We ran LDA+U on Hf1 O8 Ti2 Zr1 [Pm, no. 6] and found that its energy of mixing from ZrTiO4 and HfTiO4 in the P21/m structure is -0.016 meV/atom. When the (010) surface of PdNiGe2 [Pmc21] (6.0 Å film) is calculated with DFT (PBEsol), the surface energy is 1.67 J/m². We ran DFT-LDA on the (001) surface of Hf2ZrC3 [Immm] (4.9 Å film) and found that its work function is 3.96 eV. We ran DFT (PBE) on As2 Bi1 Mg6 Sb1 [Fmm2, no. 42] and found that its lattice constant a is 8.846 Å, its lattice constant b is 9.359 Å and its lattice constant c is 13.24 Å. We ran DFT (PBE) on Co1 Ni2 Si6(001) [Immm, no. 71] (film 5.7 angstroms in thickness) and found that its density of states within about 0.2 eV of the Fermi level is 0.506 states/eV per atom. We ran DFT (PBE) on Al1 Ga1 P1 Sb1 [P3m1, no. 156] (remark: doubtful) and found that its shear modulus (Hill average) is 31.35 GPa, its Young's modulus (Hill average) is 79.33 GPa, its elastic constant C11 is 95.81 GPa, its elastic constant C12 is 39.80 GPa, its elastic constant C13 is 26.02 GPa and its elastic constant C33 is 133.2 GPa. When Mg3CdH2F6 [C2/m] is calculated with DFT (PBE) (remark: doubtful: it includes the strain energy of another functional's geometry), the energy of mixing from Mg3CdF8 and Mg3CdH8 in the Cmmm structure is -30.97 meV/atom. We ran DFT (PBE) on the (100) surface of GeSe2 [Fdd2] (9.8 Å film) and found that its electron affinity is 4.27 eV. When La substituting for K in KAu4Sn2 [I4/mcm] (1 in 4) is calculated with r2SCAN meta-GGA (remark: doubtful), the substitution energy is -0.85 eV. When LaYP2O8 [I-4m2] is calculated with DFT (PBE), the calculated widest gap near the Fermi level is 5.483 eV and the calculated gap between filled and empty levels is 5.483 eV. When Cd1 Hg1 Te3 Zn1(010) [Imm2, no. 44] (film 9.2 angstroms in thickness) is calculated with GLLB-SC, the calculated smallest direct gap is 1.864 eV. We ran r2SCAN meta-GGA on hexagonal Y2O3(0001) [P-3m1, no. 164] (film 11.6 angstroms in thickness) and found that its electron affinity is 1.81 eV. In the lab, Y2O3 (Ia-3) shows an electron affinity of 1.84 eV. We ran DFT (PBE) on WC-type TaC(11-20) (film 7.6 angstroms in thickness) and found that its work function is 3.99 eV. As measured, TaC (Fm-3m) has a work function of 3.93 eV (298 K). When a free-standing 2D crystal of S1 Se1 Zr1 [P3m1, no. 156] (2L) is calculated with PBE+D3(BJ), the cleavage energy is 0.45 J/m². We ran PET-MAD-S 1.6 (machine-learned potential) on As1 Ga2 In1 P2 [Imm2, no. 44] (remark: without LO-TO splitting) and found that its highest zone-center phonon is 349 cm⁻¹. We ran DFT (PBEsol) on Ge1 Si1 Ti1 Zr1 [P2_1/m, no. 11] and found that its volume is 16.4 Å³ per atom.